| crystal | symmetry | functional | hole eff. mass (directional harmonic avg.) [m_e] | G_VRH [GPa] | aggregate Young's modulus Y (VRH) [GPa] | elastic tensor component C11 [GPa] | elastic tensor component C12 [GPa] |
|---|---|---|---|---|---|---|---|
| Mg3Cd2ZnS6 | P3m1, no. 156 | PBEsol | 0.572 | 19.06 | 51.80 | 87.28 | 50.30 |